Computed values

HfZrC2 (space group R-3m), (11-20) surface, 8.3 Å film by LDA (remark: doubtful: it includes the strain energy of another functional's geometry) → surface energy per unit area 3.92 J/m2